Computed values

* Ti2Co3Al3 in P-4m2, neutral Ti vacancy (next to 8 Al and 4 Co), 32-atom cell, from the pure elements: LDA (remark: doubtful: it includes the strain energy of another functional's geometry) defect formation enthalpy ΔHf 1.71 eV
* Al₂Sc₄YN₇ in Cm, neutral yttrium antisite on the scandium site (Y_Sc) (site 2 of 4), 42-atom cell, chemical potentials of the pure elements: r²SCAN defect formation enthalpy ΔHf 0.79 eV
* NbHfC₂ in P4/mmm, neutral vacancy on the hafnium sublattice (V_Hf), 32-atom cell, chemical potentials of the pure elements: r²SCAN (remark: doubtful) defect formation enthalpy ΔHf 7.10 eV
* AlInPAs in Cc, neutral arsenic antisite on the phosphorus site (As_P), 32-atom cell, chemical potentials of the pure elements: SevenNet-l3i5 (machine-learned potential) defect formation enthalpy ΔHf 0.19 eV